First-principles data

According to WC, CaSb in P6₃/mmc (remark: doubtful: the k-mesh, or the interpolation on it, may be too coarse) has a volume of 32 Å³/atom.
At the PBEsol+DMFT level, Fe8Ag in I4/mmm (-1.2% biaxial strain in the (001) plane) shows a largest lasting moment of a d shell in the paramagnet of 1.905 μB and a largest instantaneous moment of a d shell of 2.411 μB.
At the r2SCAN+D3(BJ) level, Ga₂TeS in P3m1 (33% unlike-species pairs, P3m1 ordering) shows an energy relative to the P63mc order of 0.701 meV/atom.
At the PBEsol level, InAu₂Sb in P4/mmm shows a lattice constant a of 3.977 Å, a lattice constant c of 5.665 Å, a density of 11.68 g/cm³ and a mean distance to the nearest neighbour of 2.812 Å.
At the PBEsol level, Zn₂Al₂SiGeO₈F₂ in C2 shows an energy of formation of -2.4 eV/atom.
According to revTPSS, SiGa in I-4m2 (remark: doubtful: it includes the strain energy of another functional's geometry) has an energy of formation of 0.2 eV/atom.
At the PET-OMat-S (machine-learned potential) level, K₃AuSn₄ in Pmmn (external pressure of 3 GPa) shows a volume of 32 Å³/atom.
According to B3LYP, Mg₂TiO₄ in I4̄2d has a theoretical smallest direct gap of 6.494 eV.